Computed values

Task: estimate the HSE06 result for Ag on Al's site in zinc-blende AlP (space group F-43m).
Answer: d_min(Ag–P), q = +1 2.50 Å, Ag displacement from the ideal lattice site, charge state +1 0.01 Å, d_min(Ag–P), q = -2 2.43 Å and Ag displacement from the ideal lattice site, charge state -2 0.06 Å